DFT results

Compound & Space group & Case & Functional & Remark & Result \\
\hline
wurtzite AlN & P63mc & Sc on Al's site next to a vacancy of N, charge -1, spin 1, about Cs symmetry, nucleus: Al with 4 N at 1.86 to 1.90 Å, 5.3 Å from the atom with the most spin, mean of 2 alike & r²SCAN on HSE06 geometries & the isotropic part lacks core polarization & ²⁷Al isotropic hyperfine coupling constant 14.1 MHz; axial part b of the aluminum-27 hyperfine interaction (A∥ = A_iso + 2b) 0.95 MHz \\
Ga vacancy near the Si3N4/Al0.25Ga0.75N interface, polar faces & - & 3.9-Å depth in Al0.25Ga0.75N relative to interface 2, (000-1) (N-polar) Al0.25Ga0.75N face adjoining Si3N4, bonded to 4 N atoms & hybrid DFT (HSE06) & one site in one model & M_tot (spin) for charge state -1 2 μB; smallest N-N interatomic distance across the vacant site (charge state -1) 3.44 Å; max. Hirshfeld spin per atom (N, q = -1) 0.74 μB \\
bare, unpassivated (100) TiN & - & Ga atom (in ClGa; bonded to Cl) of reacted GaCl3 (split into ClGa (on Ti) and 2 × Cl (on Ti)), adsorbed at a surface density of 0.86 × 10¹⁴ per cm² & r²SCAN on r²SCAN+rVV10 geometries & other products may be lower & Bader effective charge of gallium in the ground state 0.69 e; Bader charge of Ga with the core hole (hole charge included) 0.90 e; adsorbate's uptake of Bader electrons in response to core ionisation (overstates the charge transfer) 0.66 \\
GaInZnO4 & R3m & Co-on-In substitution (CoIn), ordered model, q = +1, 1 unpaired electron(s), no phonon–free-carrier scattering, 1×10²⁰ cm⁻³ defects, direction-averaged & r²SCAN + T-matrix and Boltzmann transport & this method missed its lab check on dopants that give free carriers; leaves out scattering by the defect's spin or reorientation; the change in the bonds probably reaches beyond the atoms calculated; the real, disordered material conducts heat much less well & κ_lat at room temperature with the defects modeled as pure mass disorder 23.1 W/mK \\
alpha-Al2O3 & - & vacancy–N complex (VAl–NO), defect charge -1, C1 point symmetry & RPBE at r²SCAN's lattice & - & bond length r(N–O) in the defect centre 1.446 Å \\
H2O2 adsorbed on the hydroxylated bixbyite In2O3 (111) surface (3.4 bridging OH nm⁻²) & - & associative (non-dissociative) adsorption at 0.56 nm⁻² & r²SCAN+rVV10 & - & sum of the net atomic Bader charges over the adsorbate -0.06 e; vacuum level shift ΔE_vac due to adsorption 0.27 eV \\
Ir & Fm-3m & cleavage through a sheet of interstitial H in the (111) plane, 5.21 H atoms/nm² (1 per 3 primitive surface cells), charge-neutral supercell, cleaved between atomic layers 2.22 Å apart & r²SCAN+rVV10 on r²SCAN geometries & not checked against measurements & change in unrelaxed cleavage energy per H atom with respect to the pristine crystal -1.43 eV; rigid-block cohesive strength estimated at the separation of maximum traction in r2SCAN 36.9 GPa; peak traction change Δσ_max/σ_max,0 relative to the pure crystal (estimated at the r²SCAN peak opening) -19.0 % \\
otherwise clean InAs(001)-β2(2×4) & - & reaction H2(g) + CH3* → H* + CH4(g) (exchange with a surface group; the molecule's H atom bonds to the surface group's C atom, and the rest of the molecule stays on the surface) at a surface In atom at the trench's edge, a neighbouring As bears H, 2.96 nm² cell & rev-vdW-DF2//r²SCAN+rVV10 & not checked against measurements & E_ads before reaction (negative = bound) -0.06 eV; energy of reaction between isolated reactants and isolated products 0.06 eV; best-site reaction energy including product desorption, from separated reactants to separated products (best of the sites found) -0.33 eV; energy change from separated reactants to products still adsorbed on the surface -0.13 eV; E_des of the gaseous product 0.19 eV \\
the reaction Mo(acac)2* + O* → Mo(acac)* + CH3C(O)2CHC(CH3)O* on Mo(111) & - & acac: acetylacetonate & harmonic transition-state theory on RPBE//rev-vdW-DF2 & - & log10(k_f/s⁻¹) at 200 °C, per site at unit coverages -4.0; log10(k_f/s⁻¹) at 300 °C, per site at unit coverages -1.0; log10(k_f/s⁻¹) at 400 °C, per site at unit coverages 1.1; log10 k_b (s⁻¹ per site, unit coverages) at 300 °C 3.7 \\
amorphous InGaZnO_x (In/Ga/Zn molar ratio 5/1/3) & - & O atom (bonded to 4 In; 3.61 Å from the defect) at an O vacancy holding one H (charge -1; as H on metal; the missing O was bonded to 2 In and 2 Zn; nearest metals In at 1.7 Å, In at 2.0 Å, Zn at 2.3 Å, Zn at 2.9 Å and Ga at 3.6 Å) & LAK on r²SCAN geometries & such values missed their lab check; a learned potential made the glass; it may ionize in a larger cell; metals trap two of the electrons, and in HSE06 such forms are almost never as stable as charge +1; the sign means little, as η is near 1 & oxygen-17 quadrupolar coupling C_Q 2.03 MHz \\
exchange reaction HfF4(g) + SiH2I2(g) → HfF3I(g) + SiH2FI(g) & - & - & ωB97X-D3(BJ) & - & length of the reacting Hf–F bond in the first reactant 1.90 Å; BO_Mayer(Hf–F) of the reacting bond in reactant 1 0.98; q(Hf) (Hirshfeld, reactant 1) 1.07 e; Si–I bond length (reacting bond, second reactant) 2.41 Å; BO_Mayer(Si–I) of the reacting bond in reactant 2 1.18; q(Si) (Hirshfeld, second reactant) 0.24 e \\
Ti3AlC–monoclinic HfO2–Ti3AlC junction with all three layers (001)-oriented & - & Al atom (bonded to 1 O at 1.86 Å and 7 Ti at 2.79 to 3.07 Å; bonded to the added O; in the electrode's outer plane) at interstitial O (1.9 Å into the monoclinic HfO2(001) from the electrode's outer plane) in a stack & LAK ΔSCF on r²SCAN geometries & atoms' shifts narrowly missed their lab check; one small model of the interface; the stack's own moments are left out; the frozen core made Al's shifts 12% off in test molecules & Al 2p binding energy shift with respect to the average peak position within the electrode without the defect 0.77 eV \\
amorphous In-Zn oxide (In:Zn = 2:1) & - & Zn atom (bonded to 4 O; 3.55 Å from the defect) at interstitial H (charge -1; as H on metal; nearest metals Zn at 1.6 Å, Zn at 2.4 Å, In at 2.7 Å, In at 3.3 Å and In at 3.4 Å) & DFT (r2SCAN) & not checked against measurements; a learned potential made the glass; usually not the lowest form at this charge; without the cell's charged background, about 0.2 eV higher per unit of positive charge; with the core hole its sign may differ & initial-state contribution to the Zn 1s binding energy shift from the average over Zn atoms in the defect-free film -0.06 eV; initial-state chemical shift of the Zn 1s XPS binding energy from the same atom's defect-free value -0.08 eV \\
amorphous In-Zn-O with In:Zn = 1:3 & - & Zn atom (bonded to 4 O; 2.12 Å from the defect) at an O vacancy (charge 0; the missing O was bonded to 4 Zn; nearest metals Zn at 1.6 Å, Zn at 1.8 Å, Zn at 1.9 Å, Zn at 2.1 Å and Zn at 3.5 Å) & LAK on r²SCAN geometries & such values missed their lab check; a learned potential made the glass & ⁶⁷Zn quadrupole coupling constant (C_Q) 19.6 MHz \\
O vacancy with added H near the amorphous SiO2/amorphous InGaZnO4 interface & - & within non-crystalline SiO2, 1.5 Å from interface no. 2 & DFT (r2SCAN) & one site in one model; the passivant doesn't stay bonded at the defect; this method missed its lab check & r(O-H) at charge +3 0.982 Å; ν̃_harm(O-H), charge state +3 3343 cm⁻¹; anharmonic ν̃(O–H) stretch, charge state +3 3046 cm⁻¹; harmonic O-D stretch wavenumber at charge state +3 2434 cm⁻¹; anharmonic O-D stretching frequency, charge state +3 2277 cm⁻¹ \\
reaction Ti(N(CH3)2)3(Cp)* → Ti(N(CH3)2)3* + (Cp)* on Si-terminated C54-TiSi2(111) precovered with 2.8 (Cp) per nm² & - & periodic surface cell of 1.82 square nanometres & RPBE//rev-vdW-DF2 & - & TS energy vs. gas-phase reactant 4.58 eV \\